Task: estimate the r2SCAN result for CaRh₂Ge₂ (space group I4/mmm, No. 139) (r2SCAN structure).
Answer: a-axis ρ₀λ figure of merit in the constant-mean-free-path approximation 21.6 ×10⁻¹⁶ Ω m², resistivity–mean free path product for transport along c, constant-λ approximation 14.3 ×10⁻¹⁶ Ω m² and resistivity scaling figure of merit ρλ (constant-λ approximation, from orientation-averaged σ) 18.5 ×10⁻¹⁶ Ω m²

Q: What does LAK give for Ta₃Ni₂Si (space group Fd3̄m, No. 227) (r2SCAN structure)?
A: The ρλ at constant λ is 35.6 ×10⁻¹⁶ Ω m².

Task: estimate the r²SCAN+SOC result for L12 LuGa₃ (r2SCAN structure).
Answer: ρλ at constant λ 9.16 ×10⁻¹⁶ Ω m²

Task: estimate the r²SCAN+SOC result for BaRh₂Si₂ (space group P2₁/c, No. 14) (r2SCAN structure, axes b < c < a).
Answer: resistivity scaling figure of merit ρλ (constant-λ approximation, from orientation-averaged σ) 36.2 ×10⁻¹⁶ Ω m²

Task: estimate the HSE06 result for Zr₄Al₃ (space group P6/mmm, No. 191) (r2SCAN structure).
Answer: a-axis ρ₀λ figure of merit in the constant-mean-free-path approximation 26.5 ×10⁻¹⁶ Ω m², resistivity–mean free path product for transport along c, constant-λ approximation 12.5 ×10⁻¹⁶ Ω m² and resistivity scaling figure of merit ρλ (constant-λ approximation, from orientation-averaged σ) 19.3 ×10⁻¹⁶ Ω m²

Q: What does PBEsol give for 1H-CaAlSi (r2SCAN structure)?
A: The a-axis ρ₀λ figure of merit in the constant-mean-free-path approximation is 15.8 ×10⁻¹⁶ Ω m², the resistivity–mean free path product for transport along c, constant-λ approximation is 24.0 ×10⁻¹⁶ Ω m² and the resistivity scaling figure of merit ρλ (constant-λ approximation, from orientation-averaged σ) is 17.8 ×10⁻¹⁶ Ω m².

Task: estimate the LAK result for ditantalum boride (space group I4/mcm, No. 140) (r2SCAN structure) (remark: the lattice has imaginary phonons at 295 K in one or more functionals).
Answer: a-axis ρ₀λ figure of merit in the constant-mean-free-path approximation 18.9 ×10⁻¹⁶ Ω m², resistivity–mean free path product for transport along c, constant-λ approximation 7.31 ×10⁻¹⁶ Ω m² and resistivity scaling figure of merit ρλ (constant-λ approximation, from orientation-averaged σ) 12.4 ×10⁻¹⁶ Ω m²

Task: estimate the PBEsol result for Pd₇P₃ (space group R3̄, No. 148) (r2SCAN structure).
Answer: a-axis ρ₀λ figure of merit in the constant-mean-free-path approximation 23.2 ×10⁻¹⁶ Ω m², resistivity–mean free path product for transport along c, constant-λ approximation 22.7 ×10⁻¹⁶ Ω m² and resistivity scaling figure of merit ρλ (constant-λ approximation, from orientation-averaged σ) 23.0 ×10⁻¹⁶ Ω m²